formula; space group; case; functional; remark; result
conversion of adsorbed N2O to adsorbed NO plus adsorbed nitrogen on Rh(111) covered beforehand by 1.3 hfac per nm²; -; 1.57 nm² cell, hfac: hexafluoroacetylacetonate; rev-vdW-DF2; -; "N-N distance in the transition state (breaking bond) 1.60 Å; magnitude of the transition state's imaginary frequency (rigid slab) 333 cm-1; net Bader charge on the adsorbate in the transition state -0.89 e; zero-point correction to the forward barrier -0.04 eV"
P diffusion along the Ir Σ5(001) twist GB (fcc); -; -; r²SCAN; this method missed its lab check; "energy of the substitutional P above the most stable state of P there 0.00 eV; energy of the pair of substitutional P and a vacancy on Ir sites above the most stable state of P there 0.60 eV; energy of the P interstitial or interstitialcy above the most stable state of P there 0.37 eV"
TaN; P-62m, hexagonal; S diffusing interstitially, at rest S takes a site of N and pushes that atom out, at the highest saddle for diffusion in three dimensions, S next to 5 Ta and 4 N, host N displaced off the lattice sites; r²SCAN; -; "vibrational energy ħω of S in the fixed host (lowest of three modes) 30 meV; vibrational energy ħω of S in the fixed host (middle of three modes) 62 meV; vibrational energy ħω of S in the fixed host (highest of three modes) 76 meV"
rock salt Zn0.67Mg0.33O with uncompensated vacancies on 4.17% of the O sites; -; stress-free, one quasi-random Zn32Mg16O46 cell; r²SCAN; not checked against measurements; lattice constant a 4.240 Å